Simulation summary

When an isolated 2.33 nm thick (100) slab of cubic TiN [Fm-3m] (number of atomic layers: 11, T: 300 K, transport axis: [001]) is calculated with PBEsol on rescaled r2SCAN geometries (remark: not checked against measurements), the ballistic conductance per width (Fermi level shifted by -0.2 eV) is 31.6 G₀/nm, the ballistic conductance per width (Fermi level shifted by -0.1 eV) is 32.5 G₀/nm, the ballistic conductance per width (Fermi level shifted by +0.1 eV) is 33.9 G₀/nm and the ballistic conductance per width (Fermi level shifted by +0.2 eV) is 34.6 G₀/nm.

We ran r2SCAN+rVV10 on a slab of Pca2_1 Hf0.5Zr0.5O2(001) in contact on both sides with the (001) surface of short-circuited tantalum electrodes (8 cation planes thick, ordered alloy, bcc Ta strained to fit the film, abrupt single-domain model, polarization counted from cubic fluorite, planes counted from the interface that the polarization points away from) (remark: not checked against measurements) and found that its density of states at the Fermi level in cation plane 7 is 0.015 per eV per cation and its density of states at the Fermi level in cation plane 8 is 0.27 per eV per cation.

When IrH/Ir(111) is calculated with rev-vdW-DF2, the shortest bond from adsorbate Ir to surface Ir is 2.45 Å and the Ir-H bond length within the adsorbate is 1.63 Å.

When gaseous Pt(dmap)2 (dmap: 1-dimethylamino-2-propoxo) is calculated with ωB97M-V//PBE0-D3(BJ), the ground-state spin multiplicity is 1.

When CsCl-type RhAl(110) with one adsorbed Si atom per cell (100 Å² surface cell) is calculated with LAK + Boltzmann transport (remark: the same calculation in r2SCAN missed its lab check on pure metals; a wider cell would probably scatter more), the diffuseness 1 - p of electron scattering (share of drift momentum lost, 0 if specular) is 0.253, the added resistivity times thickness per surface of a thick film (averaged over current directions) is 7.40 μΩ cm nm, the added resistivity times thickness per surface of a thick film (current along [001]) is 7.63 μΩ cm nm, the added resistivity times thickness per surface of a thick film (current along [1-10]) is 7.37 μΩ cm nm, the diffuse-scattering cross-section per defect is 15.4 Å² and the rise in resistivity times thickness over the clean surface's, scaled to one defect per nm² is 4.50 μΩ cm nm.

When the reaction Ru(chd)(CO)3 → RuC9H8O3(NH2)* (in which the surface's Si-N bond parts, with what it took from the surface in brackets; Ru(chd)(CO)3 = tricarbonyl(1,3-cyclohexadiene)ruthenium) on NH2/NH-terminated amorphous Si3N4 (4.3 NH2/nm², 4.3 NH/nm²) (1.16 nm² surface unit cell, gas-phase pressure of 10 Pa) is calculated with transition-state theory on r2SCAN+rVV10 (remark: this method missed its lab check on sticking probabilities; its edge-sharing tetrahedra may be unusually reactive; one patch of a glass that a learned potential made; the slab has a lower form; with estimated vibrations), the log10 of the prefactor of the reaction from the adsorbed state in s⁻¹ (250 °C) is 11.0 and the log10 of the rate constant of the reaction from the adsorbed state in s⁻¹ (250 °C) is -5.7.

We ran r2SCAN on HSE06 geometries on the Si_Hf-V_O associate in monoclinic HfO2 [P2_1/c] (charge +1, spin 1/2, on the O site with 3 Hf at a mean 2.08 Å, about C1 symmetry, nucleus: Hf with 7 O at 2.02 to 2.36 Å, 3.46 Å from the atom with the most spin) (remark: this charge is never the stable one) and found that its net spin on the atom (in its Voronoi cell) is 0.004 electrons.

When O_i in cubic Nb [Im-3m] (most favorable site, O 6-fold coordinated to Nb, μ_O referenced to H2O consumed and H2 formed) is calculated with RPBE on rescaled r2SCAN geometries (remark: the same calculation in r2SCAN missed its lab check on heats of solution), the solution energy (without zero-point energy) is -1.04 eV and the solution energy (with zero-point energy from r2SCAN) is -1.25 eV.

We ran PBEsol + transition-state theory with r2SCAN vibrations on monoclinic AuAl [P2_1/m] (0.2 at.% excess Al, monoclinic angle β = 92°) (remark: the same calculation in r2SCAN missed its lab check on diffusion in compounds; a lower path may exist) and found that its Arrhenius activation energy at 300 °C of the net-transport (not tracer) diffusivity of Au (across (100)) is 1.74 eV, its log10 of the net-transport (not tracer) diffusivity of Au in cm²/s at 100 °C (across (100)) is -25.9, its log10 of the net-transport (not tracer) diffusivity of Au in cm²/s at 300 °C (across (100)) is -17.7 and its log10 of the net-transport (not tracer) diffusivity of Au in cm²/s at 400 °C (across (100)) is -15.5.

We ran rev-vdW-DF2 on adsorbed SiH2F on Si-terminated Mo3Si(110) and found that its shortest bond from adsorbate Si to surface Mo is 2.52 Å, its shortest bond from adsorbate Si to surface Si is 2.73 Å, its shortest bond from adsorbate H to surface Mo is 1.83 Å, its F-Si bond length within the adsorbate is 1.64 Å and its longest Si-H bond length within the adsorbate is 1.71 Å.

When RhGe [Pnma] (r2SCAN structure, axes b < a < c) is calculated with PBEsol, the ballistic conductance per area (across the (001) plane) is 0.439 ×10¹⁵ S/m², the ballistic conductance per area (across the (100) plane) is 0.306 ×10¹⁵ S/m², the ballistic conductance per area (across the (010) plane) is 0.769 ×10¹⁵ S/m², the ballistic conductance per area (across the (110) plane) is 0.685 ×10¹⁵ S/m², the ballistic conductance per area (across the (101) plane) is 0.357 ×10¹⁵ S/m² and the ballistic conductance per area (across the (011) plane) is 0.709 ×10¹⁵ S/m².

When the gas-phase reaction SiI3N(CH3)2 → SiI2N(CH3)2 + I is calculated with a collision-limit estimate on r2SCAN-D4//PBE0-D3(BJ) with Lindemann falloff (remark: not checked against measurements), the log10 of an upper bound on the rate constant in s⁻¹ (300 °C, in 100 Pa of N2) is -6.9.

We ran TASK on a Si dangling bond (backed by three Si, a centre of the Pb family) near the interface of nitrided SiO2 layer on Si(001) (Si side of interface 1, d = 1.0 Å) (remark: one site in one model; one charge is only metastable; the same calculation in HSE06 failed its lab check) and found that its transition level above valence band of Si (+1/0) is -0.37 eV.

We ran r2SCAN-D4//ωB97X-D3(BJ) on gaseous AlEtCl (name: chloro(ethyl)aluminium) (remark: not checked against measurements) and found that its vertical ionization energy is 7.69 eV, its vertical electron affinity is 0.92 eV, its adiabatic electron affinity is 1.35 eV and its anion vertical detachment energy is 1.66 eV.

We ran ωB97M-V/SMD//B3LYP-D4 on the sixth transition state in the aqueous cleavage of the Si-N bond of Si(NH2)2F-NHSiH3 (a cluster model of silicon nitride) by HF2⁻ (2 further explicit waters, etchant at 1 mol/L, associative path; at this point: Si-N breaks) and found that its Si-N Wiberg bond order (bond to the leaving group) is 0.13, its intrinsic atomic orbital charge on the central Si is 1.89 e and its intrinsic atomic orbital charge on the leaving N is -0.99 e.

We ran transition-state theory on rev-vdW-DF2//r2SCAN+rVV10 on the reaction [C2H3O2]* + Ru(dmpd)2 → dmpd* + [C2H3O2]Ru(dmpd) (Ru(dmpd)2 = bis(2,4-dimethylpentadienyl)ruthenium) at a full inhibitor layer of acetic acid (bound by AcOH + OH* → C2H3O2* + H2O; 3.4 per nm²) on amorphous SiO2 with 4.1 OH per nm² (1.45 nm² cell, gas at 10 Pa) (remark: not checked against measurements; a higher saddle may lie on the way; from a constrained structure, not a true saddle; one patch of a glass that a learned potential made; the by-product is still bonded; the slab has a lower form; with estimated vibrations) and found that its log10 of the net rate per site in s⁻¹, ignoring competing reactions (150 °C) is -38.0, its log10 of the net rate per site in s⁻¹, ignoring competing reactions (250 °C) is -31.1 and its log10 of the net rate per site in s⁻¹, ignoring competing reactions (350 °C) is -26.3.

We ran r2SCAN+rVV10 on wurtzite Al0.67Sc0.33N:O with 12.5% anion-site substitution and 4.17% of cation sites vacant for charge compensation (fully relaxed, single Al30Sc16N42O6 SQS, single domain) and found that its clamped-ion piezoelectric constant e33 is -0.44 C/m², its internal-strain part of the piezoelectric constant e33 is 2.91 C/m² and its clamped-ion elastic constant C33 is 351 GPa.

We ran r2SCAN on a Ga atom (neighbours O at 1.80, 1.85, 1.88 and 1.97 Å; nearest metal Zn at 2.94 Å; 4.08 Å from the defect) at an O vacancy (charge +1; the missing O was bonded to 2 In, 1 Ga and 1 Zn; nearest metals Ga at 1.8 Å, Zn at 2.3 Å, In at 2.4 Å, In at 3.1 Å and Ga at 3.7 Å) in amorphous InGaZnO4 of low density (5.24 g/cm³) (remark: not checked against measurements; a learned potential made the glass; this method's Ga and In couplings were 30 to 70% too small in two measured radicals; the isotropic part lacks core polarization; this form is never the stable one in HSE06) and found that its isotropic ⁶⁹Ga hyperfine coupling is 89.0 MHz, its principal ⁶⁹Ga hyperfine value (smallest in size) is 84.0 MHz, its principal ⁶⁹Ga hyperfine value (middle in size) is 85.0 MHz and its principal ⁶⁹Ga hyperfine value (largest in size) is 98.0 MHz.

When the aqueous cleavage of the Sn-O bond of Sn(OH)3-OZn(OH)(H2O)2 (a cluster model of an oxide of In, Ga, Zn or Sn, such as IGZO or ITO) by HF (3 extra explicit H2O, [etchant] = 1 M, incoming ligand coordinates to the metal first) is calculated with ωB97M-V/C-PCM//B3LYP-D4 (remark: this method missed its lab check; the metal has fewer neighbors than in many solids, so may react far more easily than its film; the metal may hold too few waters; ωB97M-V's barriers on metals are below measured ones; forms with a further bridge, which can be much lower, were left out), the Gibbs energy barrier at 25 °C (largest rise from the reactants or any minimum reached first) is 70.5 kJ/mol and the log10 of the Eyring rate per bond in s⁻¹ (25 °C, 1 mol/L of etchant) is 0.4.

When the reaction Ti* + TaCl5(g) → [1 Ta in Ti's place, with 1 Cl adsorbed]* + TiCl4(g) at a top Ti atom (originally bonded to 5 O) on anatase TiO2(101) without adsorbates (cell area 1.55 nm²) is calculated with RPBE//r2SCAN+rVV10 (remark: not checked against measurements), the reaction energy of the conversion is -0.80 eV.

When an In atom (neighbours O at 2.06, 2.08, 2.15, 2.21, 2.25 and 2.57 Å; nearest metal In at 3.11 Å; 5.37 Å from the defect) at an O vacancy (charge +1; the missing O was bonded to 3 In and 1 Ga; nearest metals In at 1.9 Å, In at 2.1 Å, Ga at 2.2 Å, In at 2.7 Å and Ga at 3.3 Å) in indium gallium oxide (amorphous, 2 In per 1 Ga) is calculated with r2SCAN (remark: a learned potential made the glass; this form is never the stable one in HSE06), the net s spin on the atom (in its PAW sphere) is 0.002 electrons, the net p spin on the atom (in its PAW sphere) is 0.001 electrons and the net d spin on the atom (in its PAW sphere) is 0.001 electrons.

When wurtzite Al0.67Sc0.33N alloyed with Mg and Ti at 8.33% and 8.33% of the cation sites, respectively (fully relaxed, single Al24Sc16Ti4Mg4N48 SQS, single domain) is calculated with PBEsol (remark: the same calculation in r2SCAN+rVV10 missed its lab check; functionals disagree widely), the piezoelectric constant d33,f of a clamped film (along c) is 42.89 pm/V.

We ran scalar-relativistic r2SCAN on a neutral Zn atom interacting with a neutral Cs atom in vacuum (lowest electronic state identified) and found that its highest occupied orbital energy (2.2 Å apart) is -2.00 eV, its highest occupied orbital energy (2.4 Å apart) is -1.85 eV, its highest occupied orbital energy (2.6 Å apart) is -1.73 eV, its highest occupied orbital energy (2.8 Å apart) is -1.64 eV, its highest occupied orbital energy (3 Å apart) is -2.19 eV and its highest occupied orbital energy (3.25 Å apart) is -2.22 eV.

When triclinic TaI4 [P-1] is calculated with RPBE//rev-vdW-DF2 (remark: not checked against measurements), the harmonic free energy of formation at 200 °C (from solid Ta and I2 gas at 1 bar) is -0.126 eV/atom, the harmonic free energy of formation at 300 °C (from solid Ta and I2 gas at 1 bar) is -0.065 eV/atom and the harmonic free energy of formation at 400 °C (from solid Ta and I2 gas at 1 bar) is -0.003 eV/atom.

When *NbBr5 + *SiI3 → *NbBr4 + *SiBrI3 on Si-terminated NbSi2(10-12) is calculated with harmonic transition-state theory on RPBE//rev-vdW-DF2 (remark: further bonds break past the saddle), the log10 of the forward rate constant in s⁻¹ (200 °C, per site at unit coverages) is -0.7, the log10 of the forward rate constant in s⁻¹ (300 °C, per site at unit coverages) is 1.6, the log10 of the forward rate constant in s⁻¹ (400 °C, per site at unit coverages) is 3.3 and the log10 of the backward rate constant in s⁻¹ (300 °C, per site at unit coverages) is 2.9.

We ran HSE06 on cubic BaPt4Ge12 [Im-3] (r2SCAN-relaxed structure) and found that its mean Fermi velocity is 5.11 ×10⁵ m/s.

We ran RPBE on r2SCAN geometries on VN [P-6m2] and found that its formation energy is -0.97 eV per atom. When VN (B1, Fm-3m) is measured, the formation enthalpy is -217.3 kJ/mol, or -1.126 eV/atom.

When a rutile TiO2 supercell (8 formula units) containing 1 oxygen vacancy and 1 Mg substituting for Ti (most stable structure found, monoclinic Cm, (110) film epitaxially constrained to IrO2, axes referred to ideal rutile with a ≤ b) is calculated with PBEsol (remark: not checked against measurements; functionals disagree on whether it's polar; for one orientation of the dopants; its symmetry isn't settled; undoped rutile TiO2 comes out much too soft; includes local shifts around the defects), the mean polar displacement of Ti along a is 0.008 Å, the mean polar displacement of Ti along b is 0.008 Å and the mean polar displacement of Ti along c is 0.201 Å.

When H_i near the HfO2/SiO2/Si0.75Ge0.25(001) interface (Si0.75Ge0.25 strained to Si) (0.7 Å into the amorphous SiO2 from interface 4, the lower (001) face of Si0.75Ge0.25 against SiO2, bonded to 1 O at charge +1, bonded to 1 Si at charge -1) is calculated with r2SCAN (remark: one site in one model; one charge is only metastable; the defect moves or rebonds away from this site; its depth differs with its charge; the same calculation in HSE06 missed its lab check), the transition level above valence band of Si0.75Ge0.25 (+1/0) is 0.77 eV.

When gaseous Sb(OMe)2 (name: dimethoxoantimony) is calculated with r2SCAN-D4//ωB97X-D3(BJ) (remark: not checked against measurements), the vertical ionization energy is 7.59 eV, the adiabatic ionization energy is 6.96 eV, the vertical electron affinity is 0.84 eV, the adiabatic electron affinity is 1.10 eV and the anion vertical detachment energy is 1.20 eV.

We ran ωB97M-V//ωB97X-D3(BJ) on the gas-phase dissociative electron attachment e⁻ + GaH(OEt) → GaH + OEt⁻ (remark: not checked against measurements) and found that its thermochemical threshold energy at 0 K is 0.64 eV.

We ran ωB97X-D3(BJ) on gaseous ZnMe(NCO)⁻ (doublet, anion of: (isocyanato)(methyl)zinc) and found that its Hirshfeld charge on the Zn atom is 0.05 e, its Hirshfeld charge on the methyl ligand is -0.40 e, its Hirshfeld charge on the isocyanato ligand is -0.65 e, its Hirshfeld spin population on the Zn atom is 0.75, its Hirshfeld spin population on the methyl ligand is 0.16 and its Hirshfeld spin population on the isocyanato ligand is 0.09.